First-principles data

formula	symmetry	case	theory	remark	calculated E_g [eV]	measured
LaCuO3	R-3c	-	r²SCAN+SOC	-	0.00	-
triclinic NiO2F2	P-1, No. 2	+2.4% uniaxial strain along [010]	MS-B86bl	-	1.01	-
rhombohedral BiSbIn2O6	R3, No. 146	-	r²SCAN50	-	7.50	-
rhombohedral In4GaNSb4	R3m, No. 160	-	r2SCAN meta-GGA	-	0.00	-
anti-NiAs-type NbN	-	+1% biaxial strain in the (11-20) plane, other dimensions held	r2SCAN meta-GGA	-	0.00	unstrained NbN (δ, cubic, Fm-3m): band gap = 0 eV (a metal, no gap)
beta-MoB	Cmcm	+3.6% biaxial strain in the (100) plane	rev-vdW-DF2	-	0.00	unstrained MoB (β, Cmcm): band gap = 0 eV (metallic, no gap)
monoclinic Sn2STe	C2/m, No. 12	on the lattice of Ge2STe	HSE06 hybrid DFT	-	0.00	-
orthorhombic NiPd2O4	Cmmm, No. 65	-	HSE06 hybrid DFT	doubtful: it relaxed to a cell whose proportions differ from the given one's by over 8%	0.00	-
orthorhombic AuAlS2	Pccm, No. 49	-	rev-vdW-DF2	-	1.40	-
rhombohedral Cd6ZnSe7	R3m, No. 160	-	HSE06 hybrid DFT	-	1.52	-
trigonal Ba5V4O15	P-3m1, No. 164	on the lattice of Ba5Nb4O15	HSE06 hybrid DFT	-	2.60	-
SnPtS4	P-3m1	-	rev-vdW-DF2	-	0.56	-
monoclinic InAl3P2Sb2	Cm, No. 8	-	HSE06 hybrid DFT	-	1.60	-
trigonal Li2BaS2	P-3m1, No. 164	-	PBE0	-	4.53	-
rhombohedral In2Al2PAs3	R3m, No. 160	-	HISS	-	2.00	-
Ba2Y2LiAg3	I4mm	-	HISS	-	0.00	-